When WCo4Al (P-3m1) is calculated with GGA-PBEsol, the DOS within ~0.4 eV of EF is 1.322 states/eV per atom, the spin polarization P close to the Fermi level is -5.51 % and the largest local magnetic moment (spin contribution) is 0.628 μ_B.

When Cu2NiAsS4 (I-42m) is calculated with GGA-PBEsol, the a-axis lattice constant is 5.203 Å and the c-axis lattice parameter is 10.30 Å.